Simulation summary

Q: What does DFT (r2SCAN) give for Tl4SnSe3S (P-1)?
A: The calculated E_g is 1.47 eV.

Task: estimate the DFT (r2SCAN) result for Fe2O3 (C2).
Answer: calculated E_g 0.83 eV
In the lab, Fe2O3 (hematite, R-3c) shows a band gap of 2.2 eV (direct).